{"compound": "InGa₂Al₂P₅", "space_group": "Imm2, #44", "method": "SevenNet-l3i5 (machine-learned potential)", "lowest optical phonon at the zone centre (negative if imaginary) [cm⁻¹]": 73.96}